Simulation summary

Q: What does HSE06 give for a Si vacancy with 4 N in place of 4 C beside it near the interface of SiO2 on the polar faces of 4H-SiC (3.2 Å into the 4H-SiC from interface 1, the Si face, (0001), of 4H-SiC against SiO2) (remark: one site in one model; shallow levels aren't counted)?
A: The stable charge across the gap of 4H-SiC is 0.00 e.